First-principles data

Q: What does DFT-r2SCAN give for an ordered substitutional alloy with Sb occupying 1/8 of the As sites in GaAs (gallium(III) arsenide) (F-43m) (neutral Ga8As7Sb supercell, space group F-43m, uniaxial tension along [111], all other stress components relaxed)?
A: The volume change (at 15% tensile strain) is 11.9 %, the volume change (at 16.2% tensile strain) is 13.1 % and the volume change (at 17.5% tensile strain) is 14.3 %.